Within r²SCAN, Ba₃SmIr₂O₉ [#194] is found to have a worst-axis ρ0λ of 137 ×10⁻¹⁶ Ω m² and a spin polarisation of the current of -72 %.
Within r²SCAN, Sc₂VGaN [#123] is found to have a worst-axis ρ0λ of 23.6 ×10⁻¹⁶ Ω m².
Pt2RhTe6 [C2/m] was studied in r²SCAN+rVV10, where its worst-axis ρ0λ equals 47.3 ×10⁻¹⁶ Ω m².
Within r²SCAN, Ba₂Pt₆GaP [#166] is found to have a worst-axis ρ0λ of 137 ×10⁻¹⁶ Ω m².
Within r²SCAN, Mg2VNi9 [P4/mmm] is found to have a worst-axis ρ0λ of 29.9 ×10⁻¹⁶ Ω m² and a spin polarisation of the current of -3 %.
Within r²SCAN, HfZrPt₄Zn₂ [#123] is found to have a worst-axis ρ0λ of 81.2 ×10⁻¹⁶ Ω m².
Sc6RuIn5 [Cmmm] was studied in r²SCAN, where its worst-axis ρ0λ equals 43.4 ×10⁻¹⁶ Ω m².
Within r²SCAN, YHgTl [#164] is found to have a worst-axis ρ0λ of 75.6 ×10⁻¹⁶ Ω m².
Within r²SCAN, NbCu₂Zn [#123] is found to have a worst-axis ρ0λ of 11.4 ×10⁻¹⁶ Ω m².
Within r²SCAN, Ta₅Al₄ [#193] is found to have a worst-axis ρ0λ of 28.7 ×10⁻¹⁶ Ω m².
YPt4CuGa2 [R-3m] was studied in r²SCAN, where its worst-axis ρ0λ equals 36.1 ×10⁻¹⁶ Ω m².
Within r²SCAN, Y8Ni2Ru [C2/m] is found to have a worst-axis ρ0λ of 38.2 ×10⁻¹⁶ Ω m² and a spin polarisation of the current of -2 %.
Zr5Fe2 [C2/c] was studied in r²SCAN, where its worst-axis ρ0λ equals 36.3 ×10⁻¹⁶ Ω m².
Zr₃Ga₂ [#127] was studied in r²SCAN, where its worst-axis ρ0λ equals 31.6 ×10⁻¹⁶ Ω m².
Within r²SCAN, W₂CrAl [#71] is found to have a worst-axis ρ0λ of 43.3 ×10⁻¹⁶ Ω m².
Y₂NiAg₃ [#25] was studied in r²SCAN, where its worst-axis ρ0λ equals 19.1 ×10⁻¹⁶ Ω m².
Within r²SCAN, LaPd₂Zn₂ [#12] is found to have a worst-axis ρ0λ of 19.0 ×10⁻¹⁶ Ω m².
Within r²SCAN, Ca₃PtAu₃ [#12] is found to have a worst-axis ρ0λ of 33.2 ×10⁻¹⁶ Ω m².
Within r²SCAN, SrAg₂ [#191] is found to have a worst-axis ρ0λ of 23.7 ×10⁻¹⁶ Ω m².
Within r²SCAN+rVV10, Rb₃ScTh₂Te₆ [#12] is found to have a worst-axis ρ0λ of 135 ×10⁻¹⁶ Ω m².
Ca₂ZnSi₂ [#12] was studied in r²SCAN, where its worst-axis ρ0λ equals 105 ×10⁻¹⁶ Ω m² and its spin polarisation of the current equals 26 %.
HoRu₃B₂ [#191] was studied in r²SCAN, where its worst-axis ρ0λ equals 13.0 ×10⁻¹⁶ Ω m².
Y₈CAs₃Se₃ [#166] was studied in r²SCAN+rVV10, where its worst-axis ρ0λ equals 26.3 ×10⁻¹⁶ Ω m².
CoAl6Si2 [P-62m] was studied in r²SCAN, where its worst-axis ρ0λ equals 28.4 ×10⁻¹⁶ Ω m².